{"compound": "N in fcc Rh: grain-boundary diffusion, Σ9 (221)[11̄0] symmetric tilt", "method": "RPBE", "remark": "the same calculation in r2SCAN missed its lab check", "segregation energy referenced to the solute's lowest-energy site in bulk Rh (negative values favor segregation) [eV]": -0.94}